Computed values

silver mercury aluminum telluride AgHg2AlTe4 (I-42m), point defect Ga_Hg, 1 in every 8 substituted by PET-OMat-S (machine-learned potential) → substitution energy -0.11 eV